First-principles data

HSE06 at r²SCAN's lattice predicts that O on C's site next to O on C's site in C (Fd-3m) (charge -2, C2h symmetry) has a mean distance from O to 2 C neighbours (for the other of the defect's two O) of 1.357 Å and a mean distance from O to 2 C neighbours (for one of the defect's two O) of 1.357 Å.